{"formula": "BaAl5", "sg": "P6/mmm", "xc": "r²SCAN+rVV10", "magnetic moment per atom [μB per atom]": 0.00}
{"formula": "tristrontium aluminate (Sr₃Al₂O₆)", "sg": "R3c", "case": "point defect V_O[0], μ_O at the O-rich limit", "xc": "r²SCAN", "defect formation enthalpy ΔHf [eV]": 6.22}